Simulation summary

## orthorhombic HfNi5 [Cmmm], -1.5% biaxial strain in the (100) plane
HISS results
computed bandgap: 0.00 eV